First-principles data

When Ba10AsP5 (space group Amm2, no. 38) is calculated with PET-MAD-S 1.6 (machine-learned potential), the ΔEf is -1.19 eV per atom. When V2AuCuAg4Te8 (space group I-4m2, no. 119) is calculated with BEEF-vdW (remark: doubtful: it includes the strain energy of another functional's geometry), the ΔEf is -0.14 eV per atom. When Rh6BaSi4 (space group P-6m2, no. 187) is calculated with TM, the ΔEf is -0.86 eV per atom. We ran DFT-PBEsol on Lu4Sr2BaO9 (space group R3, no. 146) and found that its ΔEf is -3.32 eV per atom. When MgCaO4 (space group P21/c, no. 14) is calculated with DFT (LDA) (remark: doubtful: it includes the strain energy of another functional's geometry), the ΔEf is -2.13 eV per atom. When GaAl3Ag4S8 (space group C2, no. 5) is calculated with DFT-HSE06, the ΔEf is -0.83 eV per atom. When Mo2Hf2C3 (space group C2/m, no. 12) is calculated with PET-OMat-S (machine-learned potential), the ΔEf is -0.63 eV per atom. When RuLaSi2 (space group P21/m, no. 11) is calculated with vdW-DF2 (remark: doubtful: it includes the strain energy of another functional's geometry), the ΔEf is -0.59 eV per atom. When La2Ba2Si3Ge (space group Cm, no. 8) is calculated with DFT-PBEsol, the ΔEf is -0.67 eV per atom. We ran DFT-PBEsol on InAl3O6 (space group C2/m, no. 12) and found that its ΔEf is -2.56 eV per atom. When Ti3Ru2 (space group P4/mmm) is calculated with vdW-DF2 (remark: doubtful: it includes the strain energy of another functional's geometry), the ΔEf is -0.57 eV per atom. We ran MACE-MPA-0 (machine-learned potential) on Ag2MgGeS4 (space group Pmn21, no. 31) and found that its ΔEf is -0.54 eV per atom. We ran DFT-PBEsol on Mn4AlZn3 (space group I4/mmm) and found that its ΔEf is 0.01 eV per atom. When CuGe3As4 (space group Pmn21) is calculated with DFT-PBEsol, the ΔEf is 0.04 eV per atom. When Pd7ZnSb2As2 (space group I4/mmm) is calculated with DFT-HSE06 (remark: doubtful: it includes the strain energy of another functional's geometry), the ΔEf is -0.47 eV per atom. We ran SevenNet-l3i5 (machine-learned potential) on RbSeO4F (space group P-1, no. 2) and found that its ΔEf is -0.86 eV per atom. When a freestanding sheet of ReMoTaS6 (space group Cm, no. 8) (1-layer-thick film) is calculated with r2SCAN+D3(BJ), the ΔEf is -0.97 eV per atom. We ran DFT-HSE06 on RhHfSi (space group Pnma, no. 62) (remark: doubtful: it includes the strain energy of another functional's geometry) and found that its ΔEf is -1.24 eV per atom. We ran DFT-HSE06 on Ta2BP (space group P63/mmc, no. 194) (remark: doubtful: it includes the strain energy of another functional's geometry) and found that its ΔEf is -1.00 eV per atom. When copper germanate (space group P21/c, no. 14) is calculated with r2SCAN+D3(BJ), the ΔEf is -1.34 eV per atom. We ran DFT-HSE06 on zinc diphosphide (space group Pna21, no. 33) and found that its ΔEf is -0.32 eV per atom. In experiments on ZnP2 (phase not stated), the formation enthalpy is -101.7 kJ/mol (298 K, relative to white phosphorus). We ran AM05 on La2Pd5Pt3Al6 (space group Pm) (remark: doubtful: it includes the strain energy of another functional's geometry) and found that its ΔEf is -0.90 eV per atom. When PtSrAs (space group P-6m2, no. 187) is calculated with MACE-MPA-0 (machine-learned potential), the ΔEf is -1.03 eV per atom. We ran MS0 on PbTl2HgBr4 (space group C2/m, no. 12) and found that its ΔEf is -0.80 eV per atom.